Task: estimate the GGA-PBEsol result for the (100) surface of Mg2AgGaS4 (space group I-42m) (14.2 Å film).
Answer: γ_surf 0.88 J m⁻²

Q: What does PBEsol+D3(BJ) give for Al1 Cu1 S1 Se1 (space group Cc, #9)?
A: The hole effective mass (harmonic mean over directions) is 0.501 mₑ.

Q: What does r²SCAN give for Au1 Ba1 Te3 Y1 (space group Cmcm, #63)?
A: The E_form is -1.47 eV atom⁻¹.

Q: What does HSE give for the Co2 Cu2 Pt1 (110) surface (space group Immm, #71) (6.3 Å slab) (remark: doubtful: the cells may be in different spin or electronic states, so their differences needn't come from the stated change)?
A: The vacuum work function is 4.76 eV.